Computed values

Task: estimate the r2SCAN+rVV10 result for the reaction Ga(NH2)3* → Ga vacancy + Ga(NH2)3(g) at a top Ga atom (originally bonded to 5 F) on 5-coordinated surface site of GaF3 (01-12) (2.01 nm² cell) (remark: not checked against measurements).
Answer: energy change on desorption of the etch product 6.13 eV

Task: estimate the RPBE//r2SCAN+rVV10 result for the reaction Al(NMe2)* + 2 F* → Al vacancy + AlF2(NMe2)(g) at a top Al atom (originally bonded to 6 F) on sixfold-coordinated site on the α-AlF3 (01-12) surface (1.92 nm² cell) (remark: not checked against measurements).
Answer: energy change on desorption of the etch product 2.52 eV

Q: What does ωB97M-V//r2SCAN+rVV10 give for the reaction Hf(CF3COO)4* → Hf vacancy + Hf(CF3COO)4(g) at a top Hf atom (originally bonded to 6 F) on HfF4(100) surface (1.52 nm² cell) (remark: not checked against measurements; a state may be metastable)?
A: The energy change on desorption of the etch product is 4.76 eV.

Task: estimate the RPBE//r2SCAN+rVV10 result for the reaction CaH2* → Ca vacancy + CaH2(g) at a top Ca atom (originally bonded to 7 F) on CaF2(111) surface (1.52 nm² cell) (remark: not checked against measurements).
Answer: energy change on desorption of the etch product 4.60 eV

Task: estimate the RPBE//r2SCAN+rVV10 result for the reaction AgBr* → Ag vacancy + AgBr(g) at a top Ag atom (originally bonded to 4 Cl) on AgCl(100) (1.81 nm² cell) (remark: not checked against measurements; the whole slab distorted, so it may not be the real surface).
Answer: energy change on desorption of the etch product 0.80 eV

Task: estimate the RPBE//r2SCAN+rVV10 result for the reaction Sn(THF)* + 4 F* → Sn vacancy + SnF4(THF)(g) at a top Sn atom (originally bonded to 6 F) on SnF4(001) surface (1.65 nm² cell) (remark: not checked against measurements).
Answer: energy change on desorption of the etch product 1.71 eV

Task: estimate the HSE06-D3(BJ)//r2SCAN+rVV10 result for the reaction Zn(Me2amd)* + F* → ZnF(Me2amd)(g) (Me2amd = N,N'-dimethylacetamidinate) at the added Zn atom (originally bonded to 5 F) on (110) ZnF2 with one additional ZnF2 unit (1.65 nm² cell) (remark: not checked against measurements).
Answer: energy change on desorption of the etch product 2.45 eV

Q: What does HSE06-D3(BJ)//r2SCAN+rVV10 give for the reaction AlCl3(NMe3)* + 3 H* (on O) → Al vacancy holding 3 H + AlCl3(NMe3)(g) at a top Al atom (originally bonded to 3 O) on bare α-Al2O3(0001) (1.37 nm² cell) (remark: not checked against measurements; a state may be metastable)?
A: The energy change on desorption of the etch product is 2.62 eV.